Simulation summary

Within r2SCAN+rVV10, SrThBr6 (C2/m) is found to have a hole effective mass at 4° from the c axis of 3.7 m_0, a hole effective mass along the b axis of 3.7 m_0 and a mh at 4° to the (100) plane normal of 7.9 m_0. Within r2SCAN meta-GGA, monoclinic Ba1 Ca5 Sr1 (C2/c) is found to have a Vzz at the Ba nucleus of -3.25 ×10²¹ V/m², an asymmetry parameter η of the Ba EFG tensor of 0.40, a modulus of the barium nuclear quadrupole coupling e²Qq/h of 18.5 MHz, a highest NQR transition frequency for Ba of 9.52 MHz, a Vzz at the Sr nucleus of 0.85 ×10²¹ V/m² and an asymmetry parameter η of the Sr EFG tensor of 0.49.